[r2SCAN meta-GGA] baddeleyite (zirconium dioxide), defect pair of Ge on the Zr site and N on the O site (Ge_Zr–N_O), charge +4, at a 3-fold site of O, C1 symmetry, local vibrational mode: the 2nd highest of 2, mainly a stretch of O-N: fraction of the mode's kinetic energy localized on the defect's N atom = 0.63, fractional contribution to the kinetic energy of the mode from one oxygen atom located 1.35 Å from the defect nitrogen = 0.30, fractional contribution to the kinetic energy of the mode from one oxygen atom located 1.29 Å from the defect nitrogen = 0.05
[ωB97M-V/C-PCM//B3LYP-D4] oxalic acid cleavage of the W-O bond in WO2(OH)-OWO2OH, a cluster model of WO3, in aqueous solution, with 3 extra explicit water molecules and 1 M etchant, route where the new group first attaches to the metal (remark: this method missed its lab check; no saddle was found, so a constrained structure stands in for it; includes the metal's uptake of water; the metal may hold too few waters; forms with a further bridge, which can be much lower, were left out): G(TS2) − ΣG(isolated reactants) for the W–O bond-forming step at 25 °C = -28.4 kJ mol⁻¹
[r²SCAN ΔSCF on r²SCAN+rVV10 geometries] monoclinic HfO2(001) after amination, with bridge-bonded NH2 at 3.8 nm⁻² and bridge-bonded OH at 3.8 nm⁻², C atom (in C7H5CoO2; bonded to O and Co, and to N of the surface) of reacted CoCp(CO)2 (turned into C7H7CoNO2 (with NH2 from the slab, on Hf)), θ = 0.95 nm⁻² (remark: not checked against measurements; the surface is metastable, as it has a lower form; other products may be lower): initial-state part of the C 1s shift (relative to C bonded to O and Co in gaseous CoCp(CO)2) = 0.19 eV
[ωB97M-V/SMD//B3LYP-D4] the first intermediate in the aqueous cleavage of the Si-Si bond of Si(OH)2-Si on an edge of a ten-atom cage cut from silicon and capped with H, as on a (100) face (a cluster model of silicon) by OH⁻ with N(CH3)4⁺, 3 further explicit waters, etchant at 1 mol/L, its parts already together, associative path; at this point: adduct: bond order (Wiberg) of the Si–Si linkage to the departing fragment = 0.70, IAO net charge q(Si) of the central atom = 1.26 e, charge of the departing Si atom in the intrinsic atomic orbital basis = -0.12 e